Computed values

splitting of adsorbed MoCl into molybdenum and chlorine adatoms on the (110) face of molybdenum already covered with 14.3 silicon atoms per square nanometer, 1.12 nm² cell by rev-vdW-DF2 (remark: the barrier may be too high, as the path starts above the reactants' lowest state; the surface itself rearranges) → Mo–Cl distance in the transition state, breaking bond 2.98 angstrom, magnitude of the imaginary vibrational wavenumber at the saddle point, slab kept rigid 23 1/cm, net adsorbate charge at the transition state from Bader analysis -0.46 e, ZPVE correction to the forward barrier height -0.01 eV